Simulation summary

We ran PBEsol on Cd3Se2Te(010) in Cc (11.4 Å film) and found that its electron affinity is 4.39 eV.
We ran r2SCAN on SrTe3(100) in P-421m (15.5 Å film) and found that its electron affinity is 4.28 eV.
We ran HISS+SOC on CdZn4S2Te3(11-20) in R3m (4.2 Å film) and found that its electron affinity is 2.86 eV.
When the (100) surface of CaPbO3 in Pnma (8.9 Å film) is calculated with MS-B86bl, the electron affinity is 4.99 eV.
We ran mBEEF on YMoN3(110) in P21/m (6.0 Å film) and found that its electron affinity is 3.88 eV.
We ran optPBE-vdW on BaAu2GeTe4(010) in I222 (11.9 Å film) and found that its electron affinity is 4.71 eV.
We ran HSE06 on SrCaHgAs2(010) in Cmc21 (17.0 Å film) and found that its electron affinity is 2.21 eV.
When a nanosheet of bismoclite (bismuth oxychloride) (2 layers) is calculated with rev-vdW-DF2, the electron affinity is 5.01 eV.
We ran HISS on the (010) surface of CuAlSeTe in Cc (4.1 Å film) and found that its electron affinity is 2.98 eV.
When LaBiO3(0001) in R-3 (9.9 Å film) is calculated with r2SCAN, the electron affinity is 0.56 eV.
We ran PBEsol on a (010)-oriented surface of scandium(III) sulfide (Sc2S3) in C2/c (21.7 Å film) and found that its electron affinity is 4.56 eV.
When ordered CdS0.5Te0.5(100) in Pmn21 (10.9 Å film) is calculated with BLYP+D3, the electron affinity is 3.71 eV.
We ran HISS+SOC on Mg2Pb3S3Se2(11-20) in R3m (6.0 Å film) and found that its electron affinity is 4.51 eV.
When Pb3SnS4(010) in P21/m (8.3 Å film) is calculated with r2SCAN+rVV10, the electron affinity is 3.19 eV.
When a nanosheet of HfSn2S4Se2 in C2/m (3 layers) is calculated with r2SCAN+rVV10, the electron affinity is 5.57 eV.
When FrKCl2(11-20) in R-3m (7.0 Å film) is calculated with r2SCAN, the electron affinity is 1.13 eV.
We ran PBEsol on CdZn2STe2(100) in I-4m2 (6.3 Å film) and found that its electron affinity is 4.04 eV.
We ran r2SCAN on orthorhombic beryllium silicon nitride(100) (7.5 Å film) and found that its electron affinity is 2.97 eV.
We ran LDA on the (010) surface of La2ScInO6 in P21/c (5.7 Å film) and found that its electron affinity is 2.37 eV.
We ran vdW-DF-cx on a neutral Se vacancy in a sheet of VSe2H (48-atom cell) and found that its electron affinity is 4.89 eV.
When a (001)-oriented surface of cobalt phosphoselenide (CoPSe) in P213 (13.8 Å film) is calculated with HSE06, the electron affinity is 4.51 eV.
We ran HSE06 on InAl4As2Sb3(010) in Cm (4.3 Å film) and found that its electron affinity is 3.48 eV.
When CaSnS2(101) in P4/nmm (7.6 Å film) is calculated with revTPSS, the electron affinity is 3.88 eV.
We ran r2SCAN on Ir substituting for Rh in a sheet of RhSbS3 (1 in 8) and found that its electron affinity is 4.75 eV.